DFT results

* Rh2CuSn [I4/mmm, tetragonal]: r2SCAN+SOC density of states within about 0.4 eV of the Fermi level 0.447 states/eV per atom